[r²SCAN+rVV10 shifted to the HSE06 gap] VSe4 in C2/c: RI (long-wavelength limit) = 2.94, electronic dielectric constant = 8.63, index of refraction at 589 nm = 3.52, static electronic birefringence = 0.128, refractive-index anisotropy at 589 nm = 0.178, E_onset (direct absorption, α = 1/μm) = 1.65 eV
[r²SCAN+U shifted to the HSE06 gap] La₄Ti₅Si₄O₂₂ in C2/m: RI (long-wavelength limit) = 2.20, electronic dielectric constant = 4.83, index of refraction at 589 nm = 1.86, static electronic birefringence = 0.427, refractive-index anisotropy at 589 nm = 0.397, E_onset (direct absorption, α = 1/μm) = 1.16 eV
[r²SCAN+rVV10 shifted to the HSE06 gap] Ba₂UAs₃ in C2/m: RI (long-wavelength limit) = 3.50, electronic dielectric constant = 12.2, index of refraction at 589 nm = 3.25, static electronic birefringence = 0.228, refractive-index anisotropy at 589 nm = 0.138, E_onset (direct absorption, α = 1/μm) = 1.07 eV
[r²SCAN+rVV10 shifted to the HSE06 gap] Sr₂SnS₄ in Ama2: RI (long-wavelength limit) = 2.23, electronic dielectric constant = 4.97, index of refraction at 589 nm = 2.34, static electronic birefringence = 0.064, refractive-index anisotropy at 589 nm = 0.074, constringence = 15